cubic UMo₇ (Im3̄m, No. 229) | DFT (PBE) | density 11.42 g/cm³ | energy above competing phases 88 meV/atom | cohesive energy 6.22 eV/atom | states at Fermi level 0.87 per eV per atom
YCo3Ni2 (P6/mmm) | DFT (PBE) | density 7.73 g/cm³ | energy above competing phases 40 meV/atom | cohesive energy 4.99 eV/atom | states at Fermi level 1.30 per eV per atom
tetragonal ThVGe (P4/nmm, No. 129) | DFT (r2SCAN) | density 9.13 g/cm³ | energy above competing phases 101 meV/atom | cohesive energy 5.34 eV/atom | states at Fermi level 0.76 per eV per atom
LaI3 (P63/m) | DFT (PBEsol) | density 5.68 g/cm³ [experimental value: LaI3 (Cmcm): density 5.63 g/cm³]
tetragonal Tb₂Au₂Sn (P4/mbm, No. 127) | DFT (PBE) | density 11.49 g/cm³ | energy above competing phases 21 meV/atom | states at Fermi level 0.44 per eV per atom
tetragonal AgReO₄ (I4̄2m, No. 121) | DFT (r2SCAN) | density 6.42 g/cm³ | energy above competing phases 48 meV/atom | cohesive energy 5.00 eV/atom [experimental value: AgReO4 (I41/a): density 7.05 g/cm³ (298 K)]
rhombohedral FeAl₃O₆ (R32, No. 155) | r2SCAN+U | density 4.33 g/cm³ | energy above competing phases 23 meV/atom
tetragonal Ta₂Os₅AlB₂ (P4/mbm, No. 127) | DFT (PBE) | density 17.17 g/cm³ | energy above competing phases -13 meV/atom | cohesive energy 7.87 eV/atom | states at Fermi level 0.52 per eV per atom
tetragonal CaNi₄P₂ (P4₂/mnm, No. 136) | DFT (r2SCAN) | density 6.28 g/cm³ | energy above competing phases 17 meV/atom | cohesive energy 4.64 eV/atom | states at Fermi level 0.62 per eV per atom
monoclinic Rb₃CrMn₂P₃ (C2/m, No. 12) | r2SCAN+rVV10 | density 3.93 g/cm³ | cohesive energy 3.21 eV/atom | states at Fermi level 0.194 per eV per atom
orthorhombic Nb₃C₇ (Pmmm, No. 47) | DFT (PBE) | density 4.54 g/cm³ | energy above competing phases 260 meV/atom | cohesive energy 7.68 eV/atom | states at Fermi level 0.29 per eV per atom
tetragonal YAuTe₂ (P4̄2₁m, No. 113) | r2SCAN+rVV10 | density 7.94 g/cm³ | energy above competing phases 60 meV/atom | cohesive energy 4.30 eV/atom
tetragonal BaCa₂Br₆ (I4̄2m, No. 121) | r2SCAN+rVV10 | density 3.48 g/cm³ | energy above competing phases 101 meV/atom | cohesive energy 4.01 eV/atom
tetragonal Tl₂HgGeSe₄ (I4̄2m, No. 121) | DFT (r2SCAN) | density 7.39 g/cm³ | energy above competing phases -5 meV/atom | cohesive energy 2.74 eV/atom [experimental value: density 7.716 g/cm³ (tetragonal, calculated from X-ray cell)]
rhombohedral LiFeSe₂ (R3m, No. 160) | r2SCAN+rVV10 | density 4.03 g/cm³ | energy above competing phases 104 meV/atom | cohesive energy 3.64 eV/atom
monoclinic NaVWO₆ (Cm, No. 8) | DFT (r2SCAN) | density 5.08 g/cm³ | energy above competing phases 14 meV/atom | cohesive energy 5.82 eV/atom
rhombohedral NaSbBr₆ (R3̄, No. 148) | DFT (r2SCAN) | density 4.01 g/cm³ | energy above competing phases 37 meV/atom | cohesive energy 2.23 eV/atom
orthorhombic RbBe₂CN₃ (Pmma, No. 51) | r2SCAN+rVV10 | density 2.72 g/cm³ | energy above competing phases 103 meV/atom | cohesive energy 5.13 eV/atom
orthorhombic BaLaAgS₃ (Cmcm, No. 63) | DFT (r2SCAN) | density 5.03 g/cm³ | energy above competing phases -18 meV/atom | cohesive energy 4.88 eV/atom
cubic MgTiOsPt (F4̄3m, No. 216) | DFT (PBE) | density 12.52 g/cm³ | energy above competing phases 221 meV/atom | cohesive energy 5.74 eV/atom | states at Fermi level 0.09 per eV per atom
orthorhombic ordered Cs₀.₂K₀.₈Cl (Pmmn, No. 59) | r2SCAN+rVV10 | density 2.39 g/cm³ | energy above competing phases 20 meV/atom | cohesive energy 3.38 eV/atom
Zr3Fe2Ge3 (Cmcm) | DFT (r2SCAN) | density 7.40 g/cm³ | energy above competing phases 50 meV/atom | cohesive energy 5.38 eV/atom | states at Fermi level 0.35 per eV per atom
hexagonal CsScI₃ (P6₃/mmc, No. 194) | r2SCAN+rVV10 | density 4.65 g/cm³ | energy above competing phases 35 meV/atom | cohesive energy 3.37 eV/atom
Ac3SnSe3 (C2) | r2SCAN+rVV10 | density 7.94 g/cm³ | energy above competing phases 1 meV/atom | cohesive energy 5.26 eV/atom